| Crystal | Space group | System | Method | Remark | Result |
|---|---|---|---|---|---|
| aqueous cleavage of the Si-H bond of Si-H at a corner of a ten-atom cage cut from silicon and capped with H, as on a (111) face (a cluster model of silicon) by OH⁻ with N(CH3)4⁺ | - | 3 more waters included explicitly, 1 mol dm⁻³ etchant with its components already associated, proceeds associatively | PBE0-D3(BJ)/SMD//B3LYP-D4 | this method missed its lab check | free energy of the pre-reaction complex with respect to the isolated reactants at 25 °C 23.6 kJ mol⁻¹; Gibbs free energy of the first transition state (Si-O bond formation) relative to the separated reactants at 25 °C 54.9 kJ mol⁻¹; Gibbs free energy of the first intermediate (adduct) relative to the separated reactants at 25 °C 24.1 kJ mol⁻¹; relative free energy of TS2 at 25 °C (Si-H cleavage, separated reactants taken as zero) 67.1 kJ mol⁻¹; G(INT2) − G(separated reactants) at 25 °C (bond broken, new group on the center) 48.7 kJ mol⁻¹; Gibbs free energy of the product complex relative to the separated reactants at 25 °C -58.2 kJ mol⁻¹ |
| 4H-SiC | P63mc | C on Si's site next to Cl on C's site, on the hexagonal site of C and the quasi-cubic site of Si, net spin 0 μB at charge +1 and 1 μB at charge 0 | HSE06 | depends on the cell's size | mass-weighted atomic displacement between the relaxed +1 and 0 charge states 1.49 amu^½ Å; largest single-atom relaxation between charge states +1 and 0 0.26 Å |
| SiO2/GaN (polar faces) | - | Ga atom (bonded to 3 N at 1.96 to 2.00 Å; 0.0 Å from the defect's centre; 0.7 Å into the GaN from the interface at the Ga face (0001) of GaN) at a Ga dangling bond (backed by three N) (charge 0; spin moment 1 μB; 0.7 Å into the GaN from the interface at the Ga face (0001) of GaN) in a stack | HSE06 ΔSCF | atoms' shifts narrowly missed their lab check; one small model of the interface; the mean of any spin-split line | Ga 2p core-level shift relative to the same atom in the defect-free structure 0.13 eV |
| ZrC | Fm-3m | Mo migration by the vacancy mechanism, on Zr's site, paired with a vacancy of Zr | r2SCAN | not checked against measurements; a lower path may be missing; activation energies built on it missed their lab check | barrier to long-range 3D migration 5.67 eV; energy of the highest solute–vacancy exchange transition state above the lowest-energy solute–vacancy pair 5.67 eV |
| bare cubic TaN(100), distorted | - | Cl atom (bonded to Ta, and to Ta of the surface; one of 4 alike) of intact adsorbed TaCl5, coverage 0.65 per nm² | RPBE ΔSCF on r2SCAN+rVV10 geometries | not checked against measurements; the thin slab distorts; the surface is metastable, as it has a lower form; the slab is probably too thin, so it may be 0.4 eV off | ΔEB(Cl 2p3/2) + Φ(adsorbate-free surface), relative to the average over 5 Cl bonded to Ta in gaseous TaCl5 -3.24 eV |
| As_Ga near the Al2O3/As-terminated In0.5Ga0.5As(001) interface | - | 5.4 Å toward the In0.5Ga0.5As interior from interface 2, at the lower, As-terminated (001) face of In0.5Ga0.5As against Al2O3, 4 As neighbour shell | TASK | one site in one model; one charge is only metastable; not converged with the cell's size; the same calculation in HSE06 missed its lab check | thermodynamic charge transition level ε(0/-2) referenced to the In0.5Ga0.5As valence band maximum 0.86 eV |
| bilayer of WSiGeN4 (N-Si-N-W-N-Ge-N from the bottom) in AbBcBbA AcCbCcA stacking | - | stacking order: bottom → top, anions: uppercase | LDA | not checked against measurements | total energy minus that of the AbBcBbA BaAcAaB stacking 70.04 meV per unit cell; d_int (distance between the layers' facing atomic planes) 3.572 Å; electrostatic potential offset between vacuum plateaus (top minus bottom) -972.6 mV |
| B-Ta2O5 | C2/c, #15 | Fe replacing Ta | DD-RSH-CAM | - | distance between Fe and its nearest neighbor O in the -3 charge state 1.97 Å; Fe off-site displacement, q = -3 0.05 Å |